Simulation summary

WC predicts that PbGe3STe2Se (space group Cm) (remark: doubtful: the cell and its end members may not have kept one structure) has a mixing energy relative to PbGe$_{3}$SSe$_{3}$ and PbGe$_{3}$STe$_{3}$ in the Cm structure of 4.856 meV atom⁻¹.